First-principles data

Ga<sub>4</sub>B<sub>3</sub>As<sub>7</sub> (space group R3m) | r2SCAN+D3(BJ)-ATM | mean atomic volume: 19 Å3/atom
Ca<sub>2</sub>AuBi (space group Fm-3m) | MS2 | mean atomic volume: 27 Å3/atom
BaMgBO3F (space group P-6) | DFT (PBEsol) | static dielectric constant: 9
Ca<sub>2</sub>CdI<sub>6</sub> (space group C2/m) | HLE17 (remark: doubtful) | average electron effective mass: 0.59 m₀